Computed values

formula, system, method, remark, "surface segregation energy from the 6th atomic layer, negative if favorable [eV]", "6th-to-2nd-layer segregation energy, negative when segregation is favoured [eV]", "segregation energy from the sixth atomic layer to the third atomic layer, negative if favourable [eV]", segregation energy to the 4th atomic layer from the 6th (negative = energetically favored) [eV]
unpassivated clean GaSb(110) surface, "neutral P atom on Sb's site, cell cross-section 1.58 nm² parallel to the surface", HSE06-D3(BJ)//r²SCAN+rVV10, r2SCAN+rVV10 missed its lab check, 0.08, -0.12, 0.04, -0.01